Calculated properties

Within BEEF-vdW, the (10-10) surface of Os2B3 (P63/mmc) (5.1 Å film) (remark: doubtful) is found to have a density of states within about 0.2 eV of the Fermi level of 0.477 states/eV per atom.
Within HSE03, Al2Ni9Mo (#123) is found to have a density of states within about 0.4 eV of the Fermi level of 0.401 states/eV per atom.
Within PBEsol, Sr substituting for Rb (site 3 of 3) in Rb3KZn2Ge2 (Pm) (1 in 12) is found to have a substitution energy of -0.20 eV.
Within PET-MAD-S 1.6 (machine-learned potential), CrV (010) (#65) (8.3 Å slab) is found to have a surface energy of 3.18 J/m².